compound; symmetry; system; functional; remark; result
KAsTeO6; P-31c, no. 163; no spin; r2SCAN meta-GGA; -; formation energy from the elements -1.43 eV atom⁻¹
SrPtGe2; Cmcm; start: r²SCAN; G₀W₀@r²SCAN; -; "τe at 2 eV (G₀W₀) 11.9 fs; inelastic mean free path (IMFP) of 2 eV electrons from G₀W₀ 5.0 nm; inelastic lifetime τ of 2 eV holes in the G0W0 approximation 7.7 fs; inelastic scattering length of holes at 2 eV in the G0W0 approximation 3.1 nm; inelastic mean free path (IMFP) of 5 eV electrons from G₀W₀ 1.1 nm"
SrPd2Au4; I4/mmm, no. 139; (312) slab; r2SCAN meta-GGA; -; surface energy σ 1.04 J m-2
Al2CTe; I-42d, no. 122; -; HISS; -; "theoretical HISS band gap 1.72 eV; theoretical smallest vertical gap relative to the band gap Eg, both from HISS 0.00 eV"
ZnSiBi2; P-4m2, no. 115; -; r²SCAN+rVV10; -; formation energy from the elements 0.25 eV atom⁻¹
stannite CuZn2GaSe4; I-42m; -; HSE06, on the structure from r²SCAN+rVV10, of the electrons alone, at long wavelengths; -; "birefringence Δn calculated with HSE06 0.009; refractive index from the HSE06 hybrid functional 2.611"
gittinsite (CaZrSi2O7); -; -; r²SCAN+rVV10; without LO-TO splitting; highest phonon wavenumber at q = 0 (without LO–TO splitting) 1040 cm^-1
LiSi2N3; Cmc21, no. 36; (010) slab; r2SCAN meta-GGA; -; surface energy σ 2.12 J m-2